We ran HSE12 on ordered GaP0.75As0.25 in P2221 and found that its calculated maximum gap around the Fermi energy is 2.320 eV and its calculated gap between the highest occupied and lowest unoccupied levels is 2.320 eV. In the lab, GaP0.75As0.25 (alloy, F-43m) shows a band gap of 2.12 eV (300 K, indirect, single-crystal epitaxial film, optical measurement).
We ran HSE06 on strontium aluminum niobium oxide (SrAlNbO5) in C2/c and found that its calculated maximum gap around the Fermi energy is 4.822 eV and its calculated gap between the highest occupied and lowest unoccupied levels is 4.822 eV.
We ran GW (G₀W₀@r²SCAN) on a substitutional Se impurity at the O site (5-fold site) in cadmium tin oxide (Cd2SnO4) in Pbam (on 1 of 16 sublattice sites) and found that its calculated maximum gap around the Fermi energy is 1.010 eV and its calculated gap between the highest occupied and lowest unoccupied levels is 1.010 eV.
When a neutral Se vacancy (site 1 of 5) in In2Ga2Se5Te in P1 (supercell size: 30 atoms) is calculated with r²SCAN+D3(BJ), the calculated maximum gap around the Fermi energy is 1.073 eV and the calculated gap between the highest occupied and lowest unoccupied levels is 1.073 eV.
When calcium bismuth tantalum oxide (Ca2BiTaO6) in R-3 is calculated with optB88-vdW, the calculated maximum gap around the Fermi energy is 2.447 eV and the calculated gap between the highest occupied and lowest unoccupied levels is 2.447 eV.
We ran HSE06 on a substitutional Pd impurity at the Si site (site 1 of 2) in keatite (SiO2) (on 1 of 12 sublattice sites) and found that its calculated maximum gap around the Fermi energy is 2.590 eV, its calculated gap between the highest occupied and lowest unoccupied levels is 2.034 eV, its cell spin magnetic moment is 2 Bohr magnetons and its largest atomic spin magnetic moment is 0.768 Bohr magnetons. In the lab, undoped SiO2 (amorphous, fused silica) shows a band gap of 8.9 eV.
When a substitutional Pb impurity at the Sb site (6-fold site) in LaSb5O12 in R-3m (on 1 of 10 sublattice sites) is calculated with HSE06, the calculated maximum gap around the Fermi energy is 3.473 eV, the calculated gap between the highest occupied and lowest unoccupied levels is 0.000 eV, the cell spin magnetic moment is 1 Bohr magnetons and the largest atomic spin magnetic moment is 0.094 Bohr magnetons.
We ran SCAN on a neutral Mg vacancy (site 2 of 2) in magnesium chromium oxide (MgCrO4) in C2/m (supercell size: 24 atoms) (remark: doubtful) and found that its calculated maximum gap around the Fermi energy is 1.546 eV.
When cubic Rb2TiF6 is calculated with HSE12s, the calculated maximum gap around the Fermi energy is 7.913 eV and the calculated gap between the highest occupied and lowest unoccupied levels is 7.913 eV.
When Ca substituting for Mg in Mg2V2O7 in C2/c (1 in 8) is calculated with PBEsol, the calculated maximum gap around the Fermi energy is 3.156 eV and the calculated gap between the highest occupied and lowest unoccupied levels is 3.156 eV.
When a substitutional Hg impurity at the Al site in titanium aluminum bromide (TiAl2Br8) in C2/c (on 1 of 8 sublattice sites) is calculated with HISS (remark: doubtful), the calculated maximum gap around the Fermi energy is 1.726 eV.
We ran HSEsol on a two-dimensional crystal of hafnium zirconium titanium sulfide (HfZrTiS6) and found that its calculated maximum gap around the Fermi energy is 1.468 eV and its calculated gap between the highest occupied and lowest unoccupied levels is 1.468 eV.